Computed values

breakdown of CH₂C already adsorbed on Al/Ru-terminated RuAl(110) into CH₂* and adsorbed C by harmonic transition-state theory on rev-vdW-DF2 (remark: this method missed its lab check on barriers) => 200 °C forward rate constant, log10(k/s⁻¹) -4.3, 300 °C forward rate constant, log10(k/s⁻¹) -1.3, 400 °C forward rate constant, log10(k/s⁻¹) 0.8, log10 of the reverse reaction rate per site in s⁻¹ at unit coverages and 300 °C -0.6
single Co adatom on C-covered Ir(111) (θ_C = 0.25 ML) by r2SCAN+rVV10 (remark: this method missed its lab check on metal adatoms; the added element's arrangement is assumed) => adsorption energy referenced to the isolated gas-phase atom (negative if bound) -6.020 eV
Al(CH3)2Cl adsorbed on Al/Sc-terminated Al3Sc(111) precovered with 2.5 Me-amd per nm², 2.03 nm² cell, Me-amd: N,N'-dimethylacetamidinate by rev-vdW-DF2 => d_min(Al_ads-Al_surf) 2.74 Å, shortest Al–Sc bond length between adsorbate and surface 3.29 Å, shortest Cl–Sc bond length between adsorbate and surface 2.71 Å, adsorbate Al–C bond length 1.99 Å, adsorbate Al–Cl bond length 2.33 Å
alpha-alumina, hafnium atom occupying an aluminum lattice site paired with a carbon atom occupying an oxygen lattice site (Hf_Al–C_O), charge 0, spin 1/2, about C1 symmetry, nucleus: Al with 5 O at 1.87 to 2.06 Å and 1 C at 1.91 Å, 1.91 Å from the atom with the most spin by r2SCAN on HSE06 geometries (remark: the isotropic part lacks core polarization) => ²⁷Al Fermi contact coupling A_iso -38.7 MHz, b(²⁷Al) = (A∥ − A_iso)/2 -0.35 MHz
GaN (space group P63mc), Zn on Ga's site at the threading mixed (a+c) dislocation, Burgers vector 1/3⟨11-23⟩, line along [0001], glide plane (1-100), lowest core structure found, one defect per 10.4 Å of line by DFT-r2SCAN => distance between Zn and its closest neighboring atom at the core, charge -1 1.91 Å, Löwdin charge on Zn at the dislocation core in charge state -1 1.49 e, separation between the most favourable binding site and the centre of the dislocation core in charge state -1 4.6 Å, excess Voronoi cell volume in the defect-free core at its preferred segregation site (charge state -1) 8.5 %
rutile SnO2 (space group P42/mnm), Co on Sn's site, charge -1, spin 2, about D2h symmetry, nucleus: O with 2 Sn at 2.03 to 2.04 Å and 1 Co at 2.04 Å, 2.04 Å from the atom with the most spin, mean of 4 alike by r2SCAN on HSE06 geometries (remark: in a test radical the isotropic part was over 25% off the all-electron value) => isotropic ¹⁷O HFCC -17.2 MHz, anisotropic ¹⁷O hyperfine coupling constant b (A∥ = a + 2b) -2.89 MHz
slab model of the tetragonal Hf₀.₅Zr₀.₅O₂ (001) surface (P42/nmc, free-standing, 6 cation layers), indexed with a = 3.6 Å, b = 3.6 Å, c = 5.2 Å, alternating Hf/Zr planes, +1.5% in-plane biaxial strain, unpassivated by r2SCAN+rVV10 (remark: not checked against measurements; it may have no barrier to the lower form; only metastable) => average cation Bader charge in cation layer 1 from the surface (averaged over both surfaces) 2.59 e, average cation Bader charge in cation layer 2 from the surface (averaged over both surfaces) 2.66 e, average cation Bader charge in cation layer 3 from the surface (averaged over both surfaces) 2.67 e
α-cristobalite SiO2(101) with 4.9 single silanols per nm², band of the O-H stretch of OH bonded to Hf (the 2nd highest in wavenumber of 3 such; one mode per cell) at the reacting site before the step Hf-O-H* + SiH(NMe2)3 → Hf-O-SiH(NMe2)2* + HNMe2 (earlier: HfCl4 binds at O-H and loses Cl as HCl, then H2O replaces the grafted group's Cl with OH, releasing HCl (three times)), 1.6 nm² cell by DFT-PBEsol (remark: not checked against measurements) => infrared intensity per cell for polarization perpendicular to the surface 0.8 km/mol
excess Ni atom in non-crystalline Si₄O₅N₂, charge state q = -1, electron chemical potential at midgap, average over the cells' most stable sites by DFT-r2SCAN (remark: not checked against measurements; a learned potential made the glass) => E_sol (ref. bulk Ni) 1.58 eV, solution energy relative to a free Ni atom -3.01 eV
reactant complex (RC) of the oxidative addition RhCl₃(g) + HF(g) → RhHCl₃F(g), in the singlet electronic state by PBE0-D3(BJ)//ωB97X-D3(BJ) (remark: not checked against measurements; a ground state's spin is unsure) => ΔH(298 K) relative to separated reactants -40.4 kJ mol⁻¹
monoclinic zirconia (space group P2₁/c, no. 14), germanium atom occupying a zirconium lattice site paired with a gallium atom occupying a zirconium lattice site (Ge_Zr–Ga_Zr), charge 0, spin 1/2, about C1 symmetry, nucleus: Zr with 7 O at 2.07 to 2.24 Å, 3.89 Å from the atom with the most spin by DD-PBE0 on HSE06 geometries (remark: a lower, rearranged state exists; the isotropic part is numerically unsure by about 3 MHz; the isotropic part lacks core polarization) => ⁹¹Zr isotropic hyperfine coupling constant 0.73 MHz
the aqueous cleavage of the Hf-O bond of Hf(OH)3-OHf(OH)3 (a cluster model of HfO2) by HF2⁻ with NH4⁺, 3 further explicit waters, etchant at 1 mol/L, its parts already together, a path on which the metal first binds the new group by r2SCAN-D4/SMD//B3LYP-D4 (remark: this method missed its lab check; the change with temperature is unreliable; the metal has fewer neighbors than in many solids, so may react far more easily than its film; the metal may hold too few waters; ωB97M-V's barriers on metals are below measured ones; forms with a further bridge, which can be much lower, were left out) => log10 of the reaction rate per bond in 1/s from the Eyring equation at 80 °C with the preassociated etchant complex at 1 M 5.6
Ca-Ni-In compound CaNiIn₄ (space group Cmcm, no. 63), orientation-averaged, single crystal, diffuse surface scattering (p = 0) by r2SCAN + a Boltzmann size-effect model (remark: not checked against measurements; its bulk resistivity comes from a calculation that missed its lab check) => electrical resistivity at T = 295 K for a square cross-section interconnect line with 5 nm width 49.7 uOhm cm, electrical resistivity at T = 295 K for a square cross-section interconnect line with 10 nm width 32.3 uOhm cm, electrical resistivity at T = 295 K for a square cross-section interconnect line with 20 nm width 23.4 uOhm cm, electrical resistivity at T = 295 K for a square cross-section interconnect line with 50 nm width 18.2 uOhm cm
amorphous InZnO_x (In/Zn = 1/2), H atom (neighbours Zn at 1.68 Å (which has 4 O), Zn at 1.73 Å (3 O); nearest O at 2.60 and 2.70 Å) at an O vacancy holding two H (charge 0; as two H on metals; the missing O was bonded to 2 In and 2 Zn; nearest metals In at 2.1 Å, Zn at 2.2 Å, Zn at 2.4 Å, In at 2.8 Å and Zn at 3.0 Å) by LAK on r2SCAN geometries (remark: such values missed their lab check, which had only other elements; a learned potential made the glass; includes a lasting rearrangement of the glass) => nuclear quadrupole coupling constant C_Q of ²H -0.040 MHz, electric field gradient asymmetry parameter 0.80
Ag interstitial defect in hydrogenated amorphous silicon nitride with excess Si (SiN:H, 13 at.% H), defect charge 0, ensemble average over cells by DFT-r2SCAN (remark: not checked against measurements; the glass is a bond-switching model; the guest binds to a flaw of the glass in some cells; a lower path may be missing) => barrier to diffuse 10 Å from its lowest-energy site 1.78 eV
gaseous Sn(OMe)3, name: trimethoxotin by G0W0@ωB97X-D3(BJ)//ωB97X-D3(BJ) (remark: not checked against measurements) => ionization energy of occupied level 13, counted from the highest, degenerate levels grouped 15.7 eV, ionization energy of occupied level 14, counted from the highest, degenerate levels grouped 17.0 eV, ionization energy of occupied level 15, counted from the highest, degenerate levels grouped 21.9 eV, ionization energy of occupied level 16, counted from the highest, degenerate levels grouped 30.0 eV, ionization energy of occupied level 17, counted from the highest, degenerate levels grouped 30.6 eV
adlayer of Me-amd on Al/Cu-terminated θ-CuAl2(101), 1.41 nm² cell, Me-amd: N,N'-dimethylacetamidinate by RPBE//rev-vdW-DF2 (remark: not checked against measurements; the surface itself rearranges; may be far too high, as forms that rebuild the surface were set aside) => average formation energy ΔE_form per adsorbed species at 5.0 adsorbates/nm², with gaseous CH₄, NH₃ and H₂ as references 6.89 eV
Cl-for-Mo substitution at the (103)[010] symmetric tilt grain boundary in MoSi₂ with the C11b structure, on the most open Mo site of the GB, 1 solute/0.99 nm² by DFT-r2SCAN (remark: not checked against measurements) => E_seg relative to a substitutional site in bulk MoSi₂ (negative if bound) -0.90 eV
4-layer GaS with AbbA BccB CbbC BccB stacking, stacking listed bottom to top, anions in uppercase by rev-vdW-DF2 (remark: not checked against measurements) => avg. ESP at layer 2 atoms minus avg. ESP at layer 1 atoms (bottom-up numbering) -9.7 mV, avg. ESP at layer 3 atoms minus avg. ESP at layer 2 atoms (bottom-up numbering) -0.3 mV, avg. ESP at layer 4 atoms minus avg. ESP at layer 3 atoms (bottom-up numbering) -7.7 mV
Sn 5-mer on monolayer hexagonal BN, unreacted with the surface by r2SCAN+rVV10 (remark: this method missed its lab check) => energy difference between heaped or upright and flat-lying structures (former minus latter) -0.79 eV
4H-silicon carbide (space group P6₃mc, no. 186), vanadium atom occupying a silicon lattice site paired with a scandium atom occupying a silicon lattice site, 4H polytype, charge +1, spin 1/2, on the quasi-cubic site of Si and the quasi-cubic site of Si, about C1 symmetry, nucleus: C with 4 Si at 1.88 to 1.90 Å, 2.81 Å from the atom with the most spin, the lower in isotropic coupling's size of 2 such by DD-PBE0 on HSE06 geometries => ¹³C isotropic hyperfine parameter a_iso 11.9 MHz, ¹³C anisotropic hyperfine parameter b (A∥ = a + 2b) 7.57 MHz, local spin population from Voronoi analysis 0.068 electrons
amorphous InZnO_x (In/Zn = 2/1), In atom (neighbours O at 2.03, 2.07, 2.15, 2.22 and 2.37 Å; nearest metal In at 3.24 Å; 2.33 Å from the defect) at an O vacancy (charge +2; the missing O was bonded to 3 In; nearest metals In at 2.3 Å, In at 2.7 Å, In at 2.8 Å, Zn at 2.9 Å and Zn at 3.0 Å) by DFT-r2SCAN (remark: not checked against measurements; a learned potential made the glass; includes a lasting rearrangement of the glass; without the cell's charged background, about 0.2 eV higher per unit of positive charge; with the core hole its sign may differ) => ΔEB(In 1s, initial state) with respect to the pristine-film In average 0.30 eV, In 1s BE shift (initial state only, same atom, defective minus pristine) 0.60 eV
CaTiO₃ perovskite with 2 Na on Ca sites and 1 oxygen vacancy per 8 f.u., most stable configuration found, fully relaxed, P1 symmetry, pseudocubic a ≤ b ≤ c by DFT-PBEsol (remark: not checked against measurements) => lattice constant a 3.787 Å, lattice parameter b 3.810 Å, c-axis lattice constant 3.839 Å, volume per formula unit 55.38 Å^3
surface-bound CH₃N(CH₃)CH₂CHCH₂ on aluminum-terminated Ni₂Al₃(101̄1) by detailed balance with unit sticking on optB88-vdW//rev-vdW-DF2 (remark: the same calculation in rev-vdW-DF2 missed its lab check on binding energies) => lg(k_des/s⁻¹) at T = 200 °C -8.2, lg(k_des/s⁻¹) at T = 300 °C -3.3, lg(k_des/s⁻¹) at T = 400 °C 0.1
Cu2O (space group Pn-3m), Cl on O's site, net spin 1 μB at charge 0 and 0 μB at charge -1, in a metastable form at charge -1 by DFT-HSE06 (remark: it has rearranged away from the named sites; one charge is never the lowest (negative U)) => acceptor ionization energy (0/-1) 1.45 eV, (0/-1) charge transition level below the CBM 0.58 eV
single Nb atom on suspended 1H-MoS₂ monolayer with three S-column vacancies surrounding a single ring by r2SCAN+rVV10 (remark: this method missed its lab check) => E_sheet + E_free atom − E_sheet+atom at the most stable site 7.04 eV, penetration transition-state energy vs. free atom -4.65 eV, adsorption energy at the most stable site relative to bulk Nb, negative if more stable than the bulk -0.27 eV, energy of the penetration transition state referenced to bulk Nb 2.12 eV, energy change from an adatom on the pristine sheet to the most stable site -4.38 eV, energy relative to an adatom on the pristine sheet at the transition state for passing through -1.99 eV
zinc on the hafnium site near the interface of a-HfO₂ on a-In₃GaZn₂O₈, 8-coordinated site (all O) in amorphous HfO₂, 0.9 Å away from interface 2 by DFT-HSE06 (remark: one site in one model; a metastable level; the glass itself may hold the carrier; includes a wider rearrangement of the stack; involves a charge at which the stack's own anions bond to each other; this method missed its lab check; includes rebonding) => unrelaxed trap level (+1 → 0, initial-state geometry) above the valence band top of amorphous In₃GaZn₂O₈ 2.34 eV, reorganisation energy released in charge state 0 after vertical charge transition from +1 1.52 eV, ΔQ (+1/0) 16.0 amu^½ Å
product adduct in the gas-phase ligand-exchange reaction of RuHCl₃ with SiH₄ to give RuH₂Cl₂ and SiH₃Cl, in the singlet electronic state by ωB97X-D3(BJ) => Si-Cl bond distance (bond that forms during the reaction) 2.02 Å, Mayer bond order (MBO) of the Si–Cl bond created during the reaction 1.25
formation of N(CH₃)₂* and NH₂* from (CH₃)₂NNH₂* on molybdenum (110) precovered with CO at an areal density of 10.7 × 10¹⁴ cm⁻², supercell area of 1.12 nm² by r2SCAN+rVV10//rev-vdW-DF2 (remark: the same calculation in rev-vdW-DF2 missed its lab check on clean surfaces' barriers; any barrier to entering the layer is left out) => Ea,app (from the gas-phase reactant) -0.52 eV
otherwise Cl-covered Si(001)-2×1, reaction P(SiH3)3(g) → P(SiH3)2* + SiH3* (dissociative adsorption) at the two atoms of one dimer (bare Si and bare Si), 2.36 nm² cell by r2SCAN+rVV10 => change in outward electric dipole moment per cell on forming the activated complex from the unreacted surface 0.47 e Å, Hirshfeld charge on the reacting P atom in the transition state -0.01 e, change in the supercell's outward dipole moment upon forming the adsorbed products from the surface before the step 0.26 e Å
first intermediate (INT1) of the OH⁻-induced Si-Si bond cleavage in SiH₂(SiH₃)-SiH₃ (silicon cluster model) in water, 1 further explicit water, etchant at 1 mol/L, associative path; at this point: adduct by ωB97M-V/SMD//B3LYP-D4 => Wiberg bond index of the Si–Si bond to the leaving group 0.95, IAO-derived charge of the silicon center 0.57 e, IAO-derived partial atomic charge on the Si being displaced 0.29 e, Si-O Wiberg bond order (new bond) 0.43
bulk diffusion of Zn in Cu by RPBE (remark: the same calculation in r2SCAN missed its lab check) => substitutional Zn energy relative to the most stable Zn site there 0.00 eV, ΔE(Zn_Cu–V_Cu) vs. the lowest-energy Zn configuration there 0.94 eV